| Formula | System | Method | Mean static permittivity (at fixed strain) | Static permittivity along the long axis a (at fixed strain) | Static permittivity along b (at fixed strain) | Static permittivity along the polar axis c (at fixed strain) |
|---|---|---|---|---|---|---|
| polar orthorhombic (Pca21) HfO₂ with Sn on 12.5% of the cation sites | stress-free, one quasi-random Hf28Sn4O64 cell | r2SCAN | 22.0 | 18.4 | 23.5 | 24.1 |